Calculated properties

Formula	Space group	Case	Method	Remark	Result
Ag$_{2}$CdGeTe$_{3}$Se	Cm	-	r2SCAN + spin-orbit coupling	The undoped crystal's own electrons and holes change the coefficient by 10 μV/K or more up to 10¹⁸ per cm³ at 300 K, up to 10¹⁹ at 600 K and up to 10²⁰ at 900 K, and the second set's often at heavier doping and lower temperature too. Those values, of which some even have their sign reversed, hang on the gap, and on giving electrons and holes the same relaxation time. r2SCAN usually makes a gap too narrow. HSE06 gives these bands a gap of 0.50 eV	intrinsic electrical conductivity divided by the relaxation time at 300 K 0.045 ×10¹⁸ per Ω m s; intrinsic electrical conductivity divided by the relaxation time at 600 K 0.50 ×10¹⁸ per Ω m s; intrinsic electrical conductivity divided by the relaxation time at 900 K 1.6 ×10¹⁸ per Ω m s
LaBiO4	C2/c	at 300 K	r²SCAN	-	third- to second-order force ratio F$_{3}$/F$_{2}$ in percent at classical thermal displacements 16; four-phonon share of heat-carrying phonon scattering in per cent 5; percentage contribution of tunneling to thermal conductivity 7
Be2SnGeAs4	I-4	holes	r2SCAN + spin-orbit coupling	The undoped crystal's own electrons and holes change the coefficient by 10 μV/K or more up to 10¹⁸ per cm³ at 900 K, and the second set's often at heavier doping and lower temperature too. Those values hang on the gap, and on giving electrons and holes the same relaxation time. r2SCAN usually makes a gap too narrow. HSE06 gives these bands a gap of 1.19 eV	peak thermoelectric power factor per relaxation time at 300 K for a thermopower magnitude of 100 μV/K or more 6.2 ×10¹⁰ W/(m K² s); peak thermoelectric power factor per relaxation time at 600 K for a thermopower magnitude of 100 μV/K or more 25 ×10¹⁰ W/(m K² s); peak thermoelectric power factor per relaxation time at 900 K for a thermopower magnitude of 100 μV/K or more 55 ×10¹⁰ W/(m K² s)
D022-TiGa$_{3}$	I4/mmm	-	r²SCAN	-	intrinsic resistivity at 300 K 12 μΩ-cm